Simulation summary

HISS + transition-state theory with r2SCAN prefactors gives an interstitial O₂ in amorphous InGaZnO_x (In:Ga:Zn = 1:4:1) (void-adjacent site average) (remark: a learned potential made the glass; not checked against measurements; it may sooner change its charge at most sites; a lower hop is often missed; one hop doesn't show how mobile it is) a log10 k for the minimum-barrier hop of O₂ to a new site (k in s⁻¹), q = 0, at 100 °C of -19.2, a log10 k for the minimum-barrier hop of O₂ to a new site (k in s⁻¹), q = 0, at 250 °C of -10.2 and a log10 k for the minimum-barrier hop of O₂ to a new site (k in s⁻¹), q = 0, at 400 °C of -5.2.